First-principles data

Calculations on the nearest metal to an H on metal at interstitial H (charge -1) in non-crystalline In–Ga–Zn oxide with [In]:[Ga]:[Zn] = 3:1:2 with HSE06 ΔSCF on r2SCAN geometries (remark: not checked against measurements; a learned potential made the glass; some sites aren't minima in HSE06; some sites include a lasting rearrangement of the glass; most sites probably have a lower form) yield a scatter (1σ) of the core-level Ga 2p binding-energy shift (over 5 sites where that is Ga) of 0.24 eV and a scatter (1σ) of the core-level Zn 2p binding-energy shift (over 13 sites where that is Zn) of 0.24 eV.

With r2SCAN ΔSCF, we obtain for the nearest metal to an H on metal at interstitial H (charge -1) in non-crystalline In–Ga–Zn oxide with [In]:[Ga]:[Zn] = 1:3:6 (remark: not checked against measurements; a learned potential made the glass; some sites include a lasting rearrangement of the glass; most sites probably have a lower form) a scatter (1σ) of the core-level Ga 2p binding-energy shift (over 8 sites where that is Ga) of 0.24 eV and a scatter (1σ) of the core-level Zn 2p binding-energy shift (over 23 sites where that is Zn) of 0.27 eV.

Calculations on the metal atom (of those within 4 Å) whose 1s level changes most at interstitial H (charge +1) in indium gallium oxide (amorphous, 1 In per 2 Ga) with HSE06 ΔSCF on r2SCAN geometries (remark: not checked against measurements; a learned potential made the glass; some sites include a lasting rearrangement of the glass) yield a scatter (1σ) of the core-level Ga 2p binding-energy shift (over 21 sites where that is Ga) of 0.23 eV.

With LAK ΔSCF on r2SCAN geometries, we obtain for the metal atom (of those within 4 Å) whose 1s level changes most at interstitial H (charge +1) in gallium zinc oxide (amorphous, 1 Ga per 1 Zn) (remark: not checked against measurements; a learned potential made the glass; some sites include a lasting rearrangement of the glass) a scatter (1σ) of the core-level Ga 2p binding-energy shift (over 18 sites where that is Ga) of 0.30 eV and a scatter (1σ) of the core-level Zn 2p binding-energy shift (over 14 sites where that is Zn) of 0.38 eV.

With LAK ΔSCF on r2SCAN geometries, we obtain for a metal with a share of the trapped electrons at an O vacancy holding one H (charge -1; with two electrons trapped on metals) in indium gallium oxide (amorphous, 3 In per 1 Ga) (remark: not checked against measurements; a learned potential made the glass; most sites may ionize in a larger cell; some sites aren't minima in HSE06; some sites include a lasting rearrangement of the glass; most sites are probably less stable than at charge +1) a scatter (1σ) of the core-level Ga 2p binding-energy shift (over 8 sites where that is Ga) of 0.29 eV and a scatter (1σ) of the core-level In 3d binding-energy shift (over 25 sites where that is In) of 0.24 eV.

Calculations on the nearest metal to an H on metal at an O vacancy holding one H (charge +1) in low-density amorphous InGaZnO₄ (4.75 g/cm³) with LAK ΔSCF on r2SCAN geometries (remark: not checked against measurements; a learned potential made the glass; some sites include a lasting rearrangement of the glass) yield a scatter (1σ) of the core-level Ga 2p binding-energy shift (over 13 sites where that is Ga) of 0.30 eV.

Calculations on the nearest metal to an H on metal at an O vacancy holding one H (charge +1) in non-crystalline In–Ga–Zn oxide with [In]:[Ga]:[Zn] = 2:1:3 with LAK ΔSCF on r2SCAN geometries (remark: not checked against measurements; a learned potential made the glass) yield a scatter (1σ) of the core-level Ga 2p binding-energy shift (over 4 sites where that is Ga) of 0.11 eV.